Within r2SCAN+rVV10 with HSE06 band edges, a molybdenum diselenide (0001)/rubidium auride (110) junction is found to have a valence band offset ΔE_v (positive if lower in RbAu) of -1.58 eV and a conduction band offset ΔE_c (positive if lower in RbAu) of -0.363 eV. Within r2SCAN+rVV10, a ZnPS3/hafnium disulfide van der Waals heterostructure is found to have an interlayer binding energy per unit area of 13.9 meV/Å^2, a separation between the two sheets of 3.42 Å and an interface dipole of -0.0559 eV. Fm-3m Au(111) on Pnma BiCuS2(100), fit 2 was studied in r2SCAN+rVV10, where its shortest interatomic distance across the interface equals 2.40 Å and its interface dipole equals 1.01 eV. the Mg0.0625Cd0.0625Zn0.875O/zinc oxide interface, coherently strained to (10−10)-oriented ZnO was studied in HSE06 + SOC (remark: this method failed a lab check: barrier for holes), where its valence band offset ΔE_v (positive if lower in ZnO) equals -0.0382 eV. P63/mmc C(0001) on R-3c AlF3(0001) was studied in r2SCAN+rVV10, where its shortest interatomic distance across the interface equals 3.02 Å and its interface dipole equals -0.174 eV. a monoclinic bismuth vanadate (010)/antimony telluride (0001) junction was studied in r2SCAN+rVV10 with HSE06 band edges, where its valence band offset ΔE_v (positive if lower in Sb2Te3) equals -2.76 eV and its conduction band offset ΔE_c (positive if lower in Sb2Te3) equals 0.171 eV. Within r2SCAN+rVV10 with HSE06 band edges, LuMg(110)/La4Ti3O12(10-14) (remark: this method failed a lab check: a barrier's change between two metals on one substrate) is found to have an E_c − E_F at the interface of 0.510 eV and an E_F − E_v at the interface of 3.99 eV. P-3m1 La2O3(0001) on Pm-3m PbTiO3(100) was studied in r2SCAN+rVV10 with HSE06 band edges, where its valence band offset ΔE_v (positive if lower in PbTiO3) equals -0.451 eV and its conduction band offset ΔE_c (positive if lower in PbTiO3) equals 2.12 eV.